We ran PBEsol (partly with r2SCAN force constants) + T-matrix and Boltzmann transport on an As-for-Zr substitution (As(Zr)) in monoclinic ZrO2 (-1 charge state, excluding phonon scattering by free carriers, isotropic average) (remark: the same calculation in r2SCAN missed its lab check on dopants that give free carriers; the defect's scattering is probably a little low; the host's anharmonic force constants fit less well than usual) and found that its lattice thermal conductivity (LTC) with 1 × 10^17 defects/cm^3 at T = 300 K is 10.7 W/(m K), its phonon thermal conductivity at 300 K and a defect density of 1 × 10¹⁸ cm⁻³ is 10.7 W/(m K), its lattice thermal conductivity κ_l (300 K, 1e19 defects/cm³) is 10.6 W/(m K), its κ_L at 300 K with 1 × 10²⁰ defects/cm³ is 9.82 W/(m K) and its lattice thermal conductivity κ_L (300 K, 1e21 defects/cm³) is 6.71 W/(m K).
We ran HSE06 (partly with r2SCAN force constants) + T-matrix and Boltzmann transport on a Zn-for-C substitution (Zn(C)) in 3C-SiC (F-43m, No. 216) (net charge: +1, unpaired electrons: 3, free-carrier scattering omitted) (remark: the same calculation in r2SCAN missed its lab check on dopants that give free carriers; the defect's scattering is probably a little low; leaves out scattering by the defect's spin or reorientation; may not be converged in the phonon mesh; rough, as it's largely extrapolated to long waves; from a small supercell, whose images affect the defect strongly) and found that its lattice thermal conductivity κ_L (300 K, 1e21 defects/cm³) is 78.1 W/(m K).
When an O substitutional (O(Si)) in diamond cubic Si (Fd-3m, No. 227) (neutral, off-site O, vacancy–interstitial-like, defect concentration 1×10²⁰ cm⁻³) is calculated with PBEsol (partly with r2SCAN force constants) + T-matrix and Boltzmann transport (remark: the same calculation in r2SCAN missed its lab check; from a small supercell, whose images affect the defect strongly), the phonon thermal conductivity at 300 K with mean free paths limited to 20 nm by boundary scattering is 10.1 W/(m K), the phonon thermal conductivity at 300 K with mean free paths limited to 100 nm by boundary scattering is 16.2 W/(m K) and the phonon thermal conductivity at 300 K with mean free paths limited to 1000 nm by boundary scattering is 21.9 W/(m K).
We ran r2SCAN + T-matrix and Boltzmann transport on a Ga substitutional (Ga(C)) in C (Fd-3m, No. 227) (N_defect = 1e20 cm^-3, charge state -1, free-carrier scattering omitted) (remark: this method missed its lab check on dopants that give free carriers) and found that its lattice thermal conductivity κ_L at 300 K in the mass-only approximation for defect scattering is 614 W/(m K) and its κ_lat at 300 K with the defect modeled as a pure force-constant perturbation is 1090 W/(m K).
When a Ti-for-In substitution (Ti(In)) in ZnInGaO4 (R3m, No. 160) (ordered cell, q = +1, no phonon-electron scattering, isotropic average) is calculated with HSE06 (partly with r2SCAN force constants) + T-matrix and Boltzmann transport (remark: the same calculation in r2SCAN missed its lab check on dopants that give free carriers; the defect's scattering is probably a little low; the change in the bonds probably reaches beyond the atoms calculated; the real, disordered material conducts heat much less well), the lattice thermal conductivity (LTC) with 1 × 10^17 defects/cm^3 at T = 300 K is 25.4 W/(m K), the phonon thermal conductivity at 300 K and a defect density of 1 × 10¹⁸ cm⁻³ is 25.4 W/(m K), the lattice thermal conductivity κ_l (300 K, 1e19 defects/cm³) is 25.0 W/(m K), the κ_L at 300 K with 1 × 10²⁰ defects/cm³ is 22.4 W/(m K) and the lattice thermal conductivity κ_L (300 K, 1e21 defects/cm³) is 15.3 W/(m K).
We ran r2SCAN + T-matrix and Boltzmann transport on a Zn-for-In substitution (Zn(In)) in zinc blende InAs (q = -1, without phonon-carrier scattering) (remark: this method missed its lab check on dopants that give free carriers; the defect's scattering is probably a little low; the change in the bonds probably reaches beyond the atoms calculated; the host's gap nearly or wholly closes in this functional) and found that its lattice thermal conductivity (LTC) with 1 × 10^17 defects/cm^3 at T = 300 K is 24.2 W/(m K), its phonon thermal conductivity at 300 K and a defect density of 1 × 10¹⁸ cm⁻³ is 24.1 W/(m K), its lattice thermal conductivity κ_l (300 K, 1e19 defects/cm³) is 23.7 W/(m K), its κ_L at 300 K with 1 × 10²⁰ defects/cm³ is 20.4 W/(m K) and its lattice thermal conductivity κ_L (300 K, 1e21 defects/cm³) is 12.1 W/(m K).
We ran PBEsol (partly with r2SCAN force constants) + T-matrix and Boltzmann transport on a Mg interstitial (Mg(i)) in zinc blende GaP (F-43m, No. 216) (q = +2, without phonon-carrier scattering) (remark: the same calculation in r2SCAN missed its lab check on dopants that give free carriers; the defect's scattering is probably a little low) and found that its lattice thermal conductivity (LTC) with 1 × 10^17 defects/cm^3 at T = 300 K is 96.8 W/(m K), its phonon thermal conductivity at 300 K and a defect density of 1 × 10¹⁸ cm⁻³ is 95.7 W/(m K), its lattice thermal conductivity κ_l (300 K, 1e19 defects/cm³) is 86.5 W/(m K), its κ_L at 300 K with 1 × 10²⁰ defects/cm³ is 53.8 W/(m K) and its lattice thermal conductivity κ_L (300 K, 1e21 defects/cm³) is 24.3 W/(m K).
When a Li-for-Si substitution (Li(Si)) in beta-Si3N4 (P6_3/m, No. 176) (-3 charge state, excluding phonon scattering by free carriers, isotropic average) is calculated with PBEsol (partly with r2SCAN force constants) + T-matrix and Boltzmann transport (remark: the same calculation in r2SCAN missed its lab check on dopants that give free carriers; the defect's scattering is probably a little low; this method makes the pure crystal's conductivity far too high), the lattice thermal conductivity (LTC) with 1 × 10^17 defects/cm^3 at T = 300 K is 163 W/(m K), the phonon thermal conductivity at 300 K and a defect density of 1 × 10¹⁸ cm⁻³ is 160 W/(m K), the lattice thermal conductivity κ_l (300 K, 1e19 defects/cm³) is 142 W/(m K), the κ_L at 300 K with 1 × 10²⁰ defects/cm³ is 83.6 W/(m K) and the lattice thermal conductivity κ_L (300 K, 1e21 defects/cm³) is 32.1 W/(m K).
When interstitial As in alpha-Al2O3 (R-3c) (charge +3, no free-carrier scattering, 1e20 defects/cm³, averaged over directions) is calculated with r2SCAN + T-matrix and Boltzmann transport (remark: this method missed its lab check on dopants that give free carriers; the defect's scattering is probably a little low), the lattice thermal conductivity κ_L at 300 K with the defect modeled as a massless force-constant perturbation is 28.3 W/(m K).
When Zr on Ga's site in α-Ga2O3 (R-3c) (charge +1, no free-carrier scattering, 1e20 defects/cm³, averaged over directions) is calculated with HSE06 (partly with r2SCAN force constants) + T-matrix and Boltzmann transport (remark: the same calculation in r2SCAN missed its lab check on dopants that give free carriers), the lattice thermal conductivity κ_L at 300 K in the mass-only approximation for defect scattering is 14.6 W/(m K).
We ran r2SCAN + T-matrix and Boltzmann transport on phosphorus vacancies in cubic BP (N_defect = 1e20 cm^-3, charge state +1, free-carrier scattering omitted) (remark: this method missed its lab check on dopants that give free carriers; a lower structure may have been missed; this charge state may not be the stable one) and found that its phonon thermal conductivity at 300 K with mean free paths limited to 20 nm by boundary scattering is 23.5 W/(m K), its phonon thermal conductivity at 300 K with mean free paths limited to 100 nm by boundary scattering is 46.6 W/(m K) and its phonon thermal conductivity at 300 K with mean free paths limited to 1000 nm by boundary scattering is 79.7 W/(m K).
We ran r2SCAN + T-matrix and Boltzmann transport on a W-for-Al substitution (W(Al)) in 2H-AlN (charge state +1, 2 unpaired electrons, free-carrier scattering neglected, defect concentration 1 × 10²⁰ cm⁻³) (remark: this method missed its lab check on dopants that give free carriers; the defect's scattering is probably a little low; leaves out scattering by the defect's spin or reorientation) and found that its κ_lat perpendicular to c at 300 K is 106 W/(m K) and its phonon thermal conductivity parallel to the c-axis at T = 300 K is 111 W/(m K).
We ran PBEsol (partly with r2SCAN force constants) + T-matrix and Boltzmann transport on a Sb-for-In substitution (Sb(In)) in hexagonal InN (+2 charge state, excluding phonon scattering by free carriers, isotropic average) (remark: the same calculation in r2SCAN missed its lab check on dopants that give free carriers; the defect's scattering is probably a little low; the host's gap nearly or wholly closes in this functional) and found that its lattice thermal conductivity (LTC) with 1 × 10^17 defects/cm^3 at T = 300 K is 112 W/(m K), its phonon thermal conductivity at 300 K and a defect density of 1 × 10¹⁸ cm⁻³ is 111 W/(m K), its lattice thermal conductivity κ_l (300 K, 1e19 defects/cm³) is 105 W/(m K), its κ_L at 300 K with 1 × 10²⁰ defects/cm³ is 76.9 W/(m K) and its lattice thermal conductivity κ_L (300 K, 1e21 defects/cm³) is 35.3 W/(m K).
We ran r2SCAN + T-matrix and Boltzmann transport on a C-for-In substitution (C(In)) in bixbyite In2O3 (Ia-3, No. 206) (In site with C2 symmetry, +1 charge state, off-site C resembling an interstitial-vacancy pair, free-carrier scattering neglected, defect concentration 1×10²⁰ cm⁻³) (remark: this method missed its lab check on dopants that give free carriers; the defect's scattering is probably a little low; rough, as an atom is too loosely held to be harmonic) and found that its κ_lat at 300 K with the defect modeled as a pure force-constant perturbation is 8.31 W/(m K).
When a Si-for-As substitution (Si(As)) in zinc blende AlAs (N_defect = 1e20 cm^-3, charge state -1, free-carrier scattering omitted) is calculated with HSE06 (partly with r2SCAN force constants) + T-matrix and Boltzmann transport (remark: the same calculation in r2SCAN missed its lab check on dopants that give free carriers; the defect's scattering is probably a little low), the κ_lat at 300 K with the defect modeled as a pure force-constant perturbation is 83.6 W/(m K).
We ran PBEsol (partly with r2SCAN force constants) + T-matrix and Boltzmann transport on a Pb-for-Si substitution (Pb(Si)) in zinc blende Ge0.5Si0.5 (ordered host, defect in charge state 0) (remark: the same calculation in r2SCAN missed its lab check; the real, disordered material conducts heat much less well) and found that its lattice thermal conductivity (LTC) with 1 × 10^17 defects/cm^3 at T = 300 K is 107 W/(m K), its phonon thermal conductivity at 300 K and a defect density of 1 × 10¹⁸ cm⁻³ is 97.3 W/(m K), its lattice thermal conductivity κ_l (300 K, 1e19 defects/cm³) is 73.6 W/(m K), its κ_L at 300 K with 1 × 10²⁰ defects/cm³ is 37.6 W/(m K) and its lattice thermal conductivity κ_L (300 K, 1e21 defects/cm³) is 12.5 W/(m K).
When Pt on Mg's site in MgO (Fm-3m) (charge +2, no free-carrier scattering, 1e20 defects/cm³) is calculated with HSE06 (partly with r2SCAN force constants) + T-matrix and Boltzmann transport (remark: the same calculation in r2SCAN missed its lab check on dopants that give free carriers; the defect's scattering is probably a little low), the κ_lat at 300 K with the defect modeled as a pure force-constant perturbation is 48.5 W/(m K).
When a B-for-Be substitution (B(Be)) in wurtzite BeO (defect charge -1, with off-site relaxation of B, no phonon scattering by electrons or holes, mean over crystal directions) is calculated with r2SCAN + T-matrix and Boltzmann transport (remark: this method missed its lab check on dopants that give free carriers; the defect's scattering is probably a little low), the lattice thermal conductivity (LTC) with 1 × 10^17 defects/cm^3 at T = 300 K is 353 W/(m K), the phonon thermal conductivity at 300 K and a defect density of 1 × 10¹⁸ cm⁻³ is 346 W/(m K), the lattice thermal conductivity κ_l (300 K, 1e19 defects/cm³) is 292 W/(m K), the κ_L at 300 K with 1 × 10²⁰ defects/cm³ is 134 W/(m K) and the lattice thermal conductivity κ_L (300 K, 1e21 defects/cm³) is 36.3 W/(m K).
We ran PBEsol (partly with r2SCAN force constants) + T-matrix and Boltzmann transport on Si on Ga's site in wurtzite GaN (P63mc) (charge +1, no free-carrier scattering, 1e20 defects/cm³, averaged over directions) (remark: the same calculation in r2SCAN missed its lab check on dopants that give free carriers; the defect's scattering is probably a little low) and found that its κ_lat at 300 K with the defect modeled as a pure force-constant perturbation is 179 W/(m K).
When a Ge-for-Sb substitution (Ge(Sb)) in AlSb (F-43m, No. 216) (N_defect = 1e20 cm^-3, charge state -1, free-carrier scattering omitted) is calculated with HSE06 (partly with r2SCAN force constants) + T-matrix and Boltzmann transport (remark: the same calculation in r2SCAN missed its lab check on dopants that give free carriers; the defect's scattering is probably a little low), the phonon thermal conductivity at 300 K with mean free paths limited to 20 nm by boundary scattering is 5.68 W/(m K), the phonon thermal conductivity at 300 K with mean free paths limited to 100 nm by boundary scattering is 14.4 W/(m K) and the phonon thermal conductivity at 300 K with mean free paths limited to 1000 nm by boundary scattering is 29.8 W/(m K).
We ran r2SCAN + T-matrix and Boltzmann transport on an As interstitial (As(i)) in diamond-cubic Ge (N_defect = 1e20 cm^-3, charge state -1, free-carrier scattering omitted) (remark: this method missed its lab check on dopants that give free carriers; rough, as an atom is too loosely held to be harmonic) and found that its phonon thermal conductivity at 300 K with mean free paths limited to 20 nm by boundary scattering is 5.87 W/(m K), its phonon thermal conductivity at 300 K with mean free paths limited to 100 nm by boundary scattering is 10.1 W/(m K) and its phonon thermal conductivity at 300 K with mean free paths limited to 1000 nm by boundary scattering is 15.3 W/(m K).
We ran PBEsol (partly with r2SCAN force constants) + T-matrix and Boltzmann transport on Sn on Zn's site in wurtzite ZnO (P63mc) (charge +2, no free-carrier scattering, 1e20 defects/cm³, averaged over directions) (remark: the same calculation in r2SCAN missed its lab check on dopants that give free carriers; the change in the bonds probably reaches beyond the atoms calculated) and found that its lattice thermal conductivity κ_L at 300 K in the mass-only approximation for defect scattering is 39.1 W/(m K).
We ran PBEsol (partly with r2SCAN force constants) + T-matrix and Boltzmann transport on a Si interstitial (Si(i)) in zinc blende BAs (N_defect = 1e20 cm^-3, charge state +2, free-carrier scattering omitted) (remark: the same calculation in r2SCAN missed its lab check on dopants that give free carriers; from a small supercell, whose images affect the defect strongly) and found that its phonon thermal conductivity at 300 K with mean free paths limited to 20 nm by boundary scattering is 15.2 W/(m K), its phonon thermal conductivity at 300 K with mean free paths limited to 100 nm by boundary scattering is 34.0 W/(m K) and its phonon thermal conductivity at 300 K with mean free paths limited to 1000 nm by boundary scattering is 66.0 W/(m K).
We ran HSE06 (partly with r2SCAN force constants) + T-matrix and Boltzmann transport on a Mo-for-Ga substitution (Mo(Ga)) in zinc blende GaAs (F-43m, No. 216) (charge state +1, 2 unpaired electrons, free-carrier scattering neglected, defect concentration 1 × 10²⁰ cm⁻³) (remark: the same calculation in r2SCAN missed its lab check on dopants that give free carriers; the defect's scattering is probably a little low; leaves out scattering by the defect's spin or reorientation; from a small supercell, whose images affect the defect strongly) and found that its phonon thermal conductivity at 300 K with mean free paths limited to 20 nm by boundary scattering is 6.11 W/(m K), its phonon thermal conductivity at 300 K with mean free paths limited to 100 nm by boundary scattering is 12.8 W/(m K) and its phonon thermal conductivity at 300 K with mean free paths limited to 1000 nm by boundary scattering is 23.4 W/(m K).